Calculated properties

Within r2SCAN, Pb2Hg5SeTe6 in R3m (remark: doubtful: it includes the strain energy of another functional's geometry) is found to have an energy of formation of -0.2 eV/atom. Within mBJ, BaSr2Ti3O9 (barium strontium titanium oxide) in P-3m1 (+2.4% uniaxial strain along [11-20], other dimensions held) (remark: doubtful: the result may have an error that comes from the set-up or the analysis) is found to have a hole mass (harmonic mean over directions) of 1.450 m_e. ordered CdS0.8Se0.2 in R3m (-1% biaxial strain in the (0001) plane) was studied in r2SCAN, where its strain normal to the (0001) plane equals 0.919 %. Nb3Cr intermetallic in P63/mmc was studied in PBEsol, where its density of states within about 0.4 eV of the Fermi level equals 0.887 states/eV per atom, its shear modulus (Hill average) equals 62.18 GPa, its Young's modulus (Hill average) equals 168.5 GPa, its energy relative to the C2/m structure equals 70.44 meV/atom, its Poisson's ratio (Hill average) equals 0.355 and its longitudinal speed of sound in a polycrystal equals 5.766 km/s.